Simulation summary

## W3NbSe8 (space group P-6m2, #187)
HSE06+D3(BJ) results
remark: doubtful: it includes the strain energy of another functional's geometry
energy of formation: -0.69 eV per atom